Computed values

## MgTe [R-3m]
r²SCAN+rVV10 shifted to the HSE06 gap results
onset of direct absorption at 1 per μm: 3.24 eV
computed onset above band gap: 0.40 eV
onset of direct absorption at 10 per μm: 4.21 eV
direct absorption at 589 nm: 0.00 per μm
efficiency of an ideal solar cell 0.5 μm thick by direct absorption: 2.9 %

## aluminum thiophosphate [P-1, No. 2]
r²SCAN+rVV10 shifted to the HSE06 gap results
onset of direct absorption at 1 per μm: 3.59 eV
computed onset above band gap: 0.17 eV
onset of direct absorption at 10 per μm: 4.04 eV
direct absorption at 589 nm: 0.00 per μm
efficiency of an ideal solar cell 0.5 μm thick by direct absorption: 0.9 %

## Fr3 H8 Rb5 [R-3m, No. 166]
r²SCAN+rVV10 shifted to the HSE06 gap results
onset of direct absorption at 1 per μm: 3.23 eV
computed onset above band gap: 0.25 eV
onset of direct absorption at 10 per μm: 3.81 eV
direct absorption at 589 nm: 0.00 per μm
efficiency of an ideal solar cell 0.5 μm thick by direct absorption: 2.4 %

## C14H11NO2 [P-1, No. 2]
r²SCAN+rVV10 shifted to the HSE06 gap results
onset of direct absorption at 1 per μm: 3.65 eV
computed onset above band gap: 0.09 eV
onset of direct absorption at 10 per μm: 4.78 eV
direct absorption at 589 nm: 0.00 per μm
efficiency of an ideal solar cell 0.5 μm thick by direct absorption: 0.6 %